formula, space group, case, theory, remark, result, experiment
O5 Ti1 W1, Pm, P = 5 GPa, r2SCAN, -, lattice parameter a 6.099 Å; b 3.685 Å; unit cell dimension c 7.226 Å; density ρ 6.379 g/cm³; average nearest-neighbor distance 1.852 Å; shortest Ti nearest-neighbour distance 1.847 Å, -
MoReS2Se2, P3m1, -, LDA, -, N(E) within ~0.4 eV of EF 0.465 states/eV per atom; largest local spin magnetic moment μ_spin 0.000 μ_B, -
β-CuBr, -, -, PBE, -, "computed direct gap Eg,dir 0.468 eV", "CuBr (zinc blende, F-43m): band gap 3.05 eV (298 K)"
Al1 Bi2 Ga1 O6, R3, -, r2SCAN+rVV10, -, mh* (harmonic average over directions) 1.628 m₀, -
WV3Si2Ge2, Pm, -, LDA, -, N(E) within ~0.2 eV of EF 0.648 states/eV per atom, -
C1 Si7, P-4m2, -, PET-OMat-S (machine-learned potential), -, arithmetic mean of the Voigt and Reuss shear moduli 65.18 GPa; aggregate Young's modulus Y (VRH) 160.9 GPa; single-crystal elastic constant C11 187.6 GPa; single-crystal elastic constant C12 45.60 GPa; single-crystal elastic constant C13 67.00 GPa; single-crystal elastic constant C33 175.3 GPa, -
Hf1 Te4 W1, -, ultrathin sheet, LDA, doubtful: it includes the strain energy of another functional's geometry, ΔHf -0.21 eV atom⁻¹, -
Cd1 Fe4 P4 S1, I4/mmm, -, MACE-MPA-0 (machine-learned potential), -, volume 18.0 A^3/atom, -